First-principles data

Ag2HfCl6 (P-31m, No. 162) by r2SCAN+rVV10 (remark: doubtful) → electron effective mass 0.98 m_0
BiSb3SeTe5 (Cm, No. 8) by r2SCAN+D3(BJ) → directionally averaged hole effective mass (harmonic mean) 0.109 m_0
Mg4Ag3Ga (P4/mmm), Cd substituting for Ag (site 2 of 2), 1 in 12 by SOGGA11 (remark: doubtful) → density of electronic states g(E) within roughly 0.4 eV on either side of the Fermi level 0.300 states/eV per atom
Zr4InGeN2 (P-6m2, No. 187), neutral N vacancy (VN), 32-atom cell, from the pure elements by PET-OMAD-S (machine-learned potential) → energy of formation 4.54 eV